DFT results

- Sc4GeS2 [Cmcm]: PBEsol electrical resistivity of a square nanowire 8 nm wide at 300 K 91.4 μΩ·cm
- Er₂Ru₃Si₅ [Ibam, no. 72]: PBEsol electrical resistivity of a square nanowire 8 nm wide at 300 K 168.1 μΩ·cm
- CaPt₄Si₂ [P4₂/mnm, no. 136]: PBEsol electrical resistivity of a square nanowire 8 nm wide at 300 K 23.5 μΩ·cm
- LiPd₆Te [I4/mmm, no. 139]: PBEsol electrical resistivity of a square nanowire 8 nm wide at 300 K 26.5 μΩ·cm
- alpha-tantalum hemicarbide: PBEsol electrical resistivity of a square nanowire 8 nm wide at 300 K 39.9 μΩ·cm
- B1 yttrium arsenide: PBEsol electrical resistivity of a square nanowire 8 nm wide at 300 K 70.1 μΩ·cm
- Ba3Pt7B2 [R-3m]: PBEsol electrical resistivity of a square nanowire 8 nm wide at 300 K 30.1 μΩ·cm
- Sc₅GeS₅ [C2/m, no. 12]: PBEsol electrical resistivity of a square nanowire 8 nm wide at 300 K 42.4 μΩ·cm
- Y2MgS3 [P-3m1]: PBEsol electrical resistivity of a square nanowire 8 nm wide at 300 K 45.1 μΩ·cm
- Cu₃BS₄ [I4̄2m, no. 121]: PBEsol electrical resistivity of a square nanowire 8 nm wide at 300 K 46.5 μΩ·cm
- Ti₂NbBi [P4/mmm, no. 123]: PBEsol electrical resistivity of a square nanowire 8 nm wide at 300 K 30.9 μΩ·cm
- ZrNb₂C₃ [P3̄m1, no. 164]: PBEsol electrical resistivity of a square nanowire 8 nm wide at 300 K 35.4 μΩ·cm
- NbMo3 [Fm-3m]: PBEsol electrical resistivity of a square nanowire 8 nm wide at 300 K 15.3 μΩ·cm
- ScCoNiSi₃ [I4/mmm, no. 139]: PBEsol electrical resistivity of a square nanowire 8 nm wide at 300 K 43.0 μΩ·cm
- CaZrAs2 [R-3m]: PBEsol electrical resistivity of a square nanowire 8 nm wide at 300 K 70.0 μΩ·cm
- Ti₄C₃N [R3̄m, no. 166]: PBEsol electrical resistivity of a square nanowire 8 nm wide at 300 K 30.2 μΩ·cm